First-principles data

r²SCAN+rVV10 run on Ge1 S1 Y1 (P4/nmm, tetragonal) finished: density = 5.17 g cm⁻³, energy above the convex hull of competing phases = 42 meV per atom, cohesion energy = 5.39 eV per atom, density of states at the Fermi energy = 0.30 per eV per atom